{"formula": "O vacancy with 2 neighboring O replaced by 2 N, near the a-HfO₂/a-InGa₃Zn₂O₈ interface", "case": "0.7 Å from interface 1 on the amorphous InGa₃Zn₂O₈ side", "xc": "TASK", "remark": "one site in one model; the defect moves or rebonds away from this site; includes a wider rearrangement of the stack; the same calculation in HSE06 missed its lab check", "ε(+4/+3) − E_VBM, a-InGa₃Zn₂O₈ [eV]": 1.22, "ε(+3/+2) − E_VBM, a-InGa₃Zn₂O₈ [eV]": 1.49, "ε(+3/0) − E_VBM, a-InGa₃Zn₂O₈ [eV]": 1.32, "ε(+2/0) − E_VBM, a-InGa₃Zn₂O₈ [eV]": 1.23}
{"formula": "O vacancy with added NH near the a-Al₂O₃/a-InGa₃Zn₂O₈ interface", "case": "0.3 Å from interface 1 on the amorphous InGa₃Zn₂O₈ side", "xc": "TASK", "remark": "one site in one model; the glass itself may hold the carrier; the passivant doesn't stay bonded at the defect; the same calculation in HSE06 missed its lab check", "ε(+1/0) − E_VBM, a-InGa₃Zn₂O₈ [eV]": 0.03}